According to r2SCAN+U, Ba2CoMoO6 (space group Fm-3m, no. 225) has an elastic constant (C11) of 202 GPa, an elastic constant (C12) of 109 GPa and an elastic constant (C44) of 88.2 GPa.

At the r2SCAN level, YMg5Rh2 (space group Immm, no. 71) shows an elastic constant (C44) of 9.7 GPa, an elastic constant (C55) of 37.8 GPa and an elastic constant (C66) of 45.4 GPa.

According to r2SCAN, Zr3Rh2PdZn3 (space group P-62m, no. 189) has an elastic constant (C11) of 204 GPa, an elastic constant (C12) of 128 GPa, an elastic constant (C13) of 127 GPa, an elastic constant (C33) of 169 GPa and an elastic constant (C44) of 61.1 GPa.

According to r2SCAN, Cu2AuAl (space group Pmmn, no. 59) has an elastic constant (C44) of 34.2 GPa, an elastic constant (C55) of 60.6 GPa and an elastic constant (C66) of 36.2 GPa.

According to r2SCAN, NiAuGa (space group Cmcm, no. 63) has an elastic constant (C11) of 168 GPa, an elastic constant (C12) of 117 GPa, an elastic constant (C13) of 114 GPa, an elastic constant (C22) of 157 GPa, an elastic constant (C23) of 116 GPa and an elastic constant (C33) of 234 GPa.

According to r2SCAN, Hf2TiNi4Si4 (space group Immm) has an elastic constant (C11) of 343 GPa, an elastic constant (C12) of 123 GPa, an elastic constant (C13) of 105 GPa, an elastic constant (C22) of 308 GPa, an elastic constant (C23) of 99.7 GPa and an elastic constant (C33) of 374 GPa.

At the r2SCAN+rVV10 level, SrYAgSe3 (space group P2_1/m, no. 11) shows an elastic constant (C44) of 26.0 GPa, an elastic constant (C55) of 22.6 GPa, an elastic constant (C66) of 40.5 GPa, an elastic constant (C15) of -6.5 GPa, an elastic constant (C25) of 1.2 GPa and an elastic constant (C35) of 1.0 GPa.

According to r2SCAN, Ho2Cu2In (space group P4/mbm, no. 127) has an elastic constant (C11) of 123 GPa, an elastic constant (C12) of 60.6 GPa, an elastic constant (C13) of 63.5 GPa, an elastic constant (C33) of 108 GPa, an elastic constant (C44) of 46.2 GPa and an elastic constant (C66) of 34.1 GPa.